At the r²SCAN+rVV10 level, Li(110) bonded to ZnO(101̄0) (wurtzite structure) (remark: this method failed its lab check) shows a work of separation of 1.69 J m-2, a metal–substrate work of adhesion W_a (not exceeding 2σ_metal) of 1.10 J m-2 and a Young contact angle θ_Y of 0 degrees.

At the r²SCAN+rVV10 level, tetragonal Hf₅Te₄(100) grown on rhombohedral ZnTiO₃(101̄4) (remark: this method failed a lab check: work of separation) shows a work of separation of 0.80 J m-2.

According to r²SCAN+rVV10, bilayer MoCoTeO₆ has a work of separation of 0.542 J m-2, a shear stiffness per unit area of 47.4 GPa/nm and an interlayer gap d_gap (nucleus to nucleus) of 1.274 Å.

According to r²SCAN+rVV10, cubic PrMg₂(100) grown on orthorhombic BaCu₄S₃(021) (remark: this method failed a lab check: work of separation) has a work of separation of 2.18 J m-2.

At the r²SCAN+rVV10 level, Ni(001) on Ta3N5(011) (pseudobrookite structure) (remark: this method failed its lab check) shows a work of separation of 2.28 J m-2, a metal–substrate work of adhesion W_a (not exceeding 2σ_metal) of 2.28 J m-2 and a Young contact angle θ_Y of 103 degrees.

At the r²SCAN+rVV10 level, Pnma TiSi(110) on Fm-3m AgCl(100) (remark: this method failed a lab check: work of separation) shows a work of separation of 1.42 J m-2.

At the r²SCAN+rVV10 level, hexagonal Co(0001) grown on cubic InAs(110) (remark: this method failed a lab check: work of separation) shows a work of separation of 1.86 J m-2.

At the r²SCAN+rVV10 level, Pa-3 PdAs2(110) on Fm-3m CaO(100) (remark: this method failed a lab check: work of separation) shows a work of separation of 0.60 J m-2.

At the r²SCAN+rVV10 level, P3121 Te(10-10) on P21/c Ba2Bi2O5(100) shows a work of separation of 0.32 J m-2, a minimum atom–atom distance between film and substrate of 2.14 Å and an interfacial dipole of 1.19 eV.

At the r²SCAN+rVV10 level, Pmmn CuTe(001) on Pmc21 InGaN2(010) [wurtzite (10-10)] (remark: this method failed a lab check: work of separation) shows a work of separation of 0.54 J m-2.

At the r²SCAN+rVV10 level, R-3c LaAlO3(10-14) on F-43m SiGe(110) shows a work of separation of 2.06 J m-2, a minimum atom–atom distance between film and substrate of 1.74 Å and an interfacial dipole of -2.60 eV.

At the r²SCAN+rVV10 level, hexagonal Tm(101̄1) grown on cubic BN(110) (remark: this method failed a lab check: work of separation) shows a work of separation of 2.26 J m-2.